| Formula | Case | Method | Remark | Thermodynamic charge transition level ε(+1/0) referenced to the In0.5Ga0.5As valence band maximum [eV] |
|---|---|---|---|---|
| regular arsenic-arsenic bond near the interface of Al2O3 with the arsenic-terminated (001) face of In0.5Ga0.5As | within In0.5Ga0.5As at 1.2 Å from interface 2, formed by Al2O3 and the lower In0.5Ga0.5As(001) surface terminated by arsenic | TASK | one site in one model; one charge is only metastable; a lower state of another sort isn't counted; includes a wider rearrangement of the stack; the same calculation in HSE06 missed its lab check | -0.44 |